At the HSE06 ΔSCF on r2SCAN geometries level, a Ga atom (neighbours O at 1.88, 1.89, 1.92, 1.95 and 2.00 Å; nearest metal In at 2.90 Å) in amorphous InGaZnO₄ with a low mass density of 5.53 g cm⁻³ (defect-free, quenched sample 3) (remark: not checked against measurements; a learned potential made the glass) shows a core-level Ga 2p binding-energy shift (relative to its element's mean in the defect-free film) of 0.14 eV.